Simulation summary

Na8Tl7PbNi8F48 (P3) by r2SCAN meta-GGA → density ρ 5.39 g/cm^3, energy relative to competing phases 39 meV atom⁻¹, crystal binding energy relative to isolated atoms 3.78 eV per atom
MgIrO4 (No. 13) by GGA-PBEsol → density ρ 7.21 g/cm^3, energy relative to competing phases 74 meV atom⁻¹, total DOS at the Fermi energy 0.45 per eV per atom
Mg2TaN3 (No. 12) by r2SCAN meta-GGA → density ρ 7.23 g/cm^3, energy relative to competing phases -84 meV atom⁻¹, crystal binding energy relative to isolated atoms 5.61 eV per atom
ZrZn (Pm-3m) by r2SCAN meta-GGA → density ρ 7.09 g/cm^3, energy relative to competing phases -29 meV atom⁻¹, crystal binding energy relative to isolated atoms 3.90 eV per atom, total DOS at the Fermi energy 0.16 per eV per atom
Cu8Cd3Sn4NbTe8Se8 (No. 8) by r2SCAN+rVV10 → density ρ 5.91 g/cm^3, energy relative to competing phases 116 meV atom⁻¹, crystal binding energy relative to isolated atoms 3.39 eV per atom, total DOS at the Fermi energy 0.08 per eV per atom
wurtz-stannite Ag2CdGeS4 by r2SCAN meta-GGA → density ρ 4.77 g/cm^3, energy relative to competing phases -10 meV atom⁻¹, crystal binding energy relative to isolated atoms 3.24 eV per atom [experimental value: density 4.8334 g/cm³ (orthorhombic, Pmn2_1, X-ray density)]
Al2CTe (Pna21) by r2SCAN meta-GGA → density ρ 4.31 g/cm^3, energy relative to competing phases 71 meV atom⁻¹, crystal binding energy relative to isolated atoms 4.56 eV per atom
fergusonite lanthanum niobate by r2SCAN meta-GGA → density ρ 5.85 g/cm^3, energy relative to competing phases -84 meV atom⁻¹, crystal binding energy relative to isolated atoms 7.05 eV per atom [experimental value: density 5.906 g/cm³ (monoclinic, powder, X-ray density, XRD unit cell)]
La3Ni4Al7 (No. 12) by r2SCAN+rVV10 → density ρ 5.51 g/cm^3, energy relative to competing phases 115 meV atom⁻¹, crystal binding energy relative to isolated atoms 4.69 eV per atom, total DOS at the Fermi energy 0.48 per eV per atom
Sc2HfN3 (No. 164) by r2SCAN+rVV10 → density ρ 7.56 g/cm^3, energy relative to competing phases 13 meV atom⁻¹, crystal binding energy relative to isolated atoms 7.15 eV per atom, total DOS at the Fermi energy 0.17 per eV per atom
CaCu4Al2 (No. 139) by r2SCAN meta-GGA → density ρ 5.56 g/cm^3, energy relative to competing phases 30 meV atom⁻¹, crystal binding energy relative to isolated atoms 3.80 eV per atom, total DOS at the Fermi energy 0.30 per eV per atom
Lu3TaO7 (No. 20) by r2SCAN meta-GGA → density ρ 9.68 g/cm^3, energy relative to competing phases 14 meV atom⁻¹, crystal binding energy relative to isolated atoms 7.37 eV per atom
Bi3Te2S2 (No. 12) by r2SCAN+rVV10 → density ρ 6.99 g/cm^3, energy relative to competing phases 146 meV atom⁻¹, crystal binding energy relative to isolated atoms 2.89 eV per atom, total DOS at the Fermi energy 0.44 per eV per atom
CaAcTl2 (Fm-3m) by r2SCAN meta-GGA → density ρ 8.67 g/cm^3, energy relative to competing phases 2 meV atom⁻¹, crystal binding energy relative to isolated atoms 2.96 eV per atom, total DOS at the Fermi energy 0.73 per eV per atom
Sr-gehlenite (Sr2Al2SiO7) (No. 113) by r2SCAN+rVV10 → density ρ 3.84 g/cm^3, crystal binding energy relative to isolated atoms 6.35 eV per atom
Zr2TiC3 (No. 164) by GGA-PBEsol → density ρ 6.25 g/cm^3, energy relative to competing phases 52 meV atom⁻¹, total DOS at the Fermi energy 0.15 per eV per atom
Fe7Ga (No. 139) by r2SCAN meta-GGA → density ρ 8.05 g/cm^3, energy relative to competing phases 3 meV atom⁻¹, crystal binding energy relative to isolated atoms 4.50 eV per atom, total DOS at the Fermi energy 0.53 per eV per atom
V6CoPd (No. 200) by r2SCAN meta-GGA → density ρ 7.51 g/cm^3, energy relative to competing phases 26 meV atom⁻¹, crystal binding energy relative to isolated atoms 4.74 eV per atom, total DOS at the Fermi energy 0.97 per eV per atom
PbNb6Te8 (No. 147) by r2SCAN+rVV10 → density ρ 8.15 g/cm^3, energy relative to competing phases 23 meV atom⁻¹, crystal binding energy relative to isolated atoms 4.76 eV per atom, total DOS at the Fermi energy 0.24 per eV per atom
Mo2CrB2 (No. 127) by r2SCAN meta-GGA → density ρ 8.33 g/cm^3, energy relative to competing phases -10 meV atom⁻¹, crystal binding energy relative to isolated atoms 5.84 eV per atom, total DOS at the Fermi energy 0.50 per eV per atom
LaMn3Cr4O12 (No. 204) by r2SCAN+U → density ρ 5.75 g/cm^3, energy relative to competing phases -13 meV atom⁻¹
Na2Zn2Si2O7 (No. 40) by r2SCAN meta-GGA → density ρ 3.59 g/cm^3, energy relative to competing phases -5 meV atom⁻¹, crystal binding energy relative to isolated atoms 5.05 eV per atom
LiHg12 (No. 204) by r2SCAN+rVV10 → density ρ 12.89 g/cm^3, crystal binding energy relative to isolated atoms 0.88 eV per atom, total DOS at the Fermi energy 0.24 per eV per atom
SrMg8Zn3Te12 (No. 1) by r2SCAN+rVV10 → density ρ 4.19 g/cm^3, energy relative to competing phases 63 meV atom⁻¹, crystal binding energy relative to isolated atoms 3.07 eV per atom